RPBE run on Ni diffusion along the Σ5 (310)[001] symmetric tilt grain boundary in fcc Cu (remark: the same calculation in r2SCAN missed its lab check) finished: segregation energy from its most stable site in bulk Cu (negative if bound) = 0.00 eV